Calculated properties

Q: What does DFT-PBEsol give for Li2AuCuTe2 in P-6m2, hexagonal?
A: The cell volume per atom is 21.4 Å3/atom.

Q: What does DFT (LDA) give for Hf5Pd in P4/mmm, tetragonal?
A: The near-Fermi-level density of states (DOS, window half-width ≈ 0.2 eV) is 1.037 states/eV per atom.

Q: What does DFT-r2SCAN give for CaIrAl3 in I4mm, tetragonal?
A: The formation energy is -0.58 eV atom⁻¹.

Task: estimate the optB86b-vdW result for Sc2MoAl3 in R-3m, rhombohedral (remark: doubtful: it includes the strain energy of another functional's geometry).
Answer: formation energy -0.42 eV atom⁻¹

Q: What does DFT-PBEsol give for SrCoAl6 in P4/mmm, tetragonal?
A: The cell volume per atom is 18.6 Å3/atom.

Task: estimate the DFT-r2SCAN result for Zn2Pt5Cu in I4/mmm, tetragonal.
Answer: 300 K lattice-scattering resistivity in the basal plane 11.07 μΩ-cm, ρ_ph(300 K) along c 11.45 μΩ-cm, electron-phonon interaction constant lambda 0.343 and average distance an electron travels between collisions at 300 K 9.685 nm

Q: What does MACE-MPA-0 (machine-learned potential) give for In2TeMoO8 in Cmmm, orthorhombic?
A: The bulk elastic modulus is 158 GPa.

Task: estimate the HSE03 result for ZnSc2O in R3m, rhombohedral.
Answer: near-Fermi-level density of states (DOS, window half-width ≈ 0.2 eV) 0.578 states/eV per atom and Fermi velocity averaged over the Fermi surface 3.116 10⁵ m/s

Q: What does r2SCAN+SOC give for VTaC in P21/m, monoclinic?
A: The cell volume per atom is 12.4 Å3/atom.

Task: estimate the HSE12s+SOC result for Y3Au2Ga in P4/mmm, tetragonal (-0.75% [100] uniaxial strain).
Answer: near-Fermi-level density of states (DOS, window half-width ≈ 0.2 eV) 0.460 states/eV per atom, strain energy 0.240 meV atom⁻¹ and uniaxial normal stress (compression negative) -0.657 GPa

Q: What does DFT-PBEsol give for Ca2MgN6C6O6 in R-3?
A: The formation energy is -1.25 eV atom⁻¹.

Task: estimate the DFT (LDA) result for NiPtF6 in R-3, rhombohedral.
Answer: calculated band-gap energy 0.77 eV

Q: What does DFT-PBEsol give for MgSc2O in R3m, rhombohedral?
A: The formation energy is -1.52 eV atom⁻¹.

Q: What does HISS+SOC give for Pt6InGe in P4/mmm, tetragonal?
A: The near-Fermi-level density of states (DOS, window half-width ≈ 0.2 eV) is 0.331 states/eV per atom.

Q: What does PET-OMat-S (machine-learned potential) give for AcSCl in F-43m, cubic (ε_biax = +1% in the (111) plane, all other strains zero) (remark: without LO-TO splitting)?
A: The top zone-centre optical mode is 203 cm-1.

Q: What does AM05 give for CsAgO2 in C2/c, monoclinic (remark: doubtful)?
A: The hole eff. mass (directional harmonic avg.) is 2.864 m₀.